Computed values

[rev-vdW-DF2//r2SCAN+rVV10] Si0.5Ge0.5(100)-(2×1), with one Cl on each dimer atom, etch step (*Ge)SiCl3 + *Ge-Cl → *Ge-*Ge + SiCl4(g), where the two that stay were already bonded before the step (SiCl4 leaving, with a neighbour's Cl; once the site has reacted with 2 HCl), at the Si that starts bonded to Cl at 2.03, Cl at 2.03, Cl at 2.04 and Ge at 2.43 Å, whose 2.43 Å bond breaks, 1.22 nm² cell (remark: not checked against measurements; includes the strain of a crowded layer; one random arrangement of the alloy): reaction energy (to the separated products, at the best site found) = 0.33 eV
[optB88-vdW//rev-vdW-DF2] the reaction NHNH* → 2 NH* on Mo(111) (remark: not checked against measurements): reaction energy for separately adsorbed reactants and products = -2.03 eV